{"compound": "hexagonal Ag2Ba", "space_group": "P6/mmm", "system": "(11-20) face, 9.6 Å thin film", "method": "PBEsol", "surface formation energy [J m-2]": 0.7}
{"compound": "TaTi2C3", "space_group": "P-3m1", "system": "(10-10) surface, 10.7 Å film", "method": "HSE06", "remark": "doubtful: it includes the strain energy of another functional's geometry", "surface formation energy [J m-2]": 4.0}
{"compound": "tetragonal Cu8Ni", "space_group": "I4/mmm", "system": "(001) face, 3.6 Å thin film", "method": "r²SCAN+rVV10", "surface formation energy [J m-2]": 2.1}
{"compound": "cubic MnNbRuTi", "space_group": "F-43m", "system": "(110) face, 4.3 Å thin film", "method": "r²SCAN+rVV10", "remark": "doubtful", "surface formation energy [J m-2]": 2.5}
{"compound": "B19 MoRh", "system": "(100) face, 6.6 Å thin film", "method": "PET-OMat-S (machine-learned potential)", "surface formation energy [J m-2]": 2.3}
{"compound": "monoclinic Br2Cl4Cs2Zr", "space_group": "C2/m", "system": "(110) face, 12.7 Å thin film", "method": "r²SCAN+SOC", "remark": "doubtful: it includes the strain energy of another functional's geometry", "surface formation energy [J m-2]": 0.1}
{"compound": "monoclinic CdMgSeTe", "space_group": "Cc", "system": "(010) face, 4.4 Å thin film", "method": "PET-MAD-S 1.6 (machine-learned potential)", "surface formation energy [J m-2]": 0.3}
{"compound": "orthorhombic As2CrMo", "space_group": "Pmc21", "system": "(110) face, 14.5 Å thin film", "method": "r2SCAN", "remark": "doubtful: it includes the strain energy of another functional's geometry", "surface formation energy [J m-2]": 0.7}
{"compound": "monoclinic Al2In4Sr3", "space_group": "C2/m", "system": "(010) face, 7.3 Å thin film", "method": "HISS", "remark": "doubtful: it includes the strain energy of another functional's geometry", "surface formation energy [J m-2]": 0.8}
{"compound": "tetragonal BaGe3Pd", "space_group": "I4mm", "system": "(100) face, 9.1 Å thin film", "method": "MACE-MPA-0 (machine-learned potential)", "surface formation energy [J m-2]": 0.6}
{"compound": "cubic Cu2OTi3", "space_group": "P4132", "system": "(001) face, 6.6 Å thin film", "method": "MACE-MPA-0 (machine-learned potential)", "surface formation energy [J m-2]": 1.9}
{"compound": "rhombohedral Pb3Se2Sn2Te3", "space_group": "R3m", "system": "(11-20) face, 8.8 Å thin film", "method": "rSCAN", "remark": "doubtful: it includes the strain energy of another functional's geometry", "surface formation energy [J m-2]": 0.2}